- Ni₅Si₂Y₂ in P4/mmm: r2SCAN volume 14.5 Å³/atom
- tetragonal IrTi, -0.8% strain applied along the [110] axis: AM05 mean density of states in a window of roughly ±0.2 eV centred on E_F 0.989 states/eV per atom, mean magnitude of the group velocity on the Fermi surface 4.247 10⁵ m/s
- B₄CrTi in P6/mmm, in the MnCrB₄ lattice: HSEsol mean density of states in a window of roughly ±0.4 eV centred on E_F 0.248 states/eV per atom
- Al₄Mn₃ in I4/mmm: PET-OMat-S (machine-learned potential) min. optical phonon freq. at Γ (imag. as negative) 144.3 cm-1
- B₅GaN₄P₂ in P6̄m2: GW (G0W0@HSE06) calculated VBM–CBM gap 1.57 eV
- Ti8AgAuIn6 in I4/mmm: MACE-MPA-0 (machine-learned potential) B_0 98 GPa
- PtMo2Se4Te2 in P-6m2: PBEsol (remark: doubtful: it includes the strain energy of another functional's geometry) heat of formation -0.42 eV per atom
- Pd7Pb in Fm-3m: PET-OMat-S (machine-learned potential) longitudinal sound velocity v_l (polycrystalline) 3.921 km/s, polycrystalline shear wave velocity 1.656 km/s, Debye temperature (elastic) 219.8 K
- BaYMn4P4 in P4/mmm, at 3 GPa: HSE12s mean density of states in a window of roughly ±0.2 eV centred on E_F 0.177 states/eV per atom, near-E_F spin polarization -12.24 %, largest on-site spin moment 4.383 μB
- Pd₂PtW in I4/mmm, +1.5% isotropic strain within the (001) plane: r2SCAN calculated VBM–CBM gap 0.00 eV
- AsLaSbY in R3m: MACE-MPA-0 (machine-learned potential) heat of formation -1.37 eV per atom
- AgI₆In₂Y in R3: SevenNet-l3i5 (machine-learned potential) C44 1.71 GPa, ν (Hill average) 0.306, longitudinal sound velocity v_l (polycrystalline) 1.473 km/s, polycrystalline shear wave velocity 0.779 km/s, Debye temperature (elastic) 73.20 K